HSE06 gives orthorhombic PbTl2SiO4 [Pmn2_1] a calculated band gap of 2.50 eV.
r²SCAN predicts that LaPdPtSi2 [P4/nmm] has a real part of the dielectric constant at a wavelength of 633 nm of -1.2 and an imaginary dielectric function ε_2(633 nm) of 11.